First-principles data

| Formula | Symmetry | System | Method | Remark | Result |
|---|---|---|---|---|---|
| cubic C3O9Tm2 | I213, No. 199 | - | r2SCAN shifted to the HSE06 gap | 4f levels left out | refractive index at long wavelengths 1.63; electronic permittivity 2.65; refractive index at 589 nm 1.64; Abbe number 62; onset of direct absorption at 1 per μm 7.96 eV; calculated onset above band gap 0.08 eV |
| monoclinic AcCsMnS4 | P21/m, No. 11 | - | r2SCAN+rVV10 | - | mean electron mass 19.00 m_e |
| K3IrCl6 | P21/c | - | hybrid DFT (HSE06) | - | calculated band gap 3.57 eV |
| tetragonal CuMnO6Sb | P42nm, No. 102 | - | r2SCAN+U | - | energy of formation -1.37 eV/atom |
| cubic AuRuY2 | Fm-3m, No. 225 | 197Au nuclear gamma resonance (NGR) spectrum | DFT (r2SCAN) | - | quadrupole splitting (Au) 0.00 mm/s |
| NiZnSb | F-43m | - | DFT (r2SCAN) | - | states at the Fermi level 0.36 per eV per atom |
| tetragonal CoCrP2Sr | I-4m2, No. 119 | - | DFT (r2SCAN) | - | net moment 0.00 μB/atom |
| tetragonal CaCu3Sc2 | P4/mmm, No. 123 | - | DFT (r2SCAN) | - | absorption of a small sphere in water (400 to 700 nm) 30 μm²/μm³; absorption of a small sphere in water (700 to 1350 nm) 8.2 μm²/μm³ |
| monoclinic Na3Pu2S6Sn | C2/m, No. 12 | - | hybrid DFT (HSE06) | - | calculated gap of one spin 3.36 eV |
| orthorhombic Ba2Fe4Nd2O11 | Cmmm, No. 65 | - | r2SCAN+U | - | mean Bader basin volume (Ba) 21.4 Å³; mean Bader basin volume (Nd) 15.8 Å³; mean Bader basin volume (Fe) 8.0 Å³; mean Bader basin volume (O) 12.4 Å³ |
| orthorhombic Pt4Rh3 | Immm, No. 71 | - | DFT (r2SCAN) | - | nearest neighbours (Pt–Pt) 2.73 Å; nearest neighbours (Rh–Rh) 2.73 Å |
| Ca2MnIrO6 | P21/m | - | hybrid DFT (HSE06) | - | calculated band gap 1.18 eV |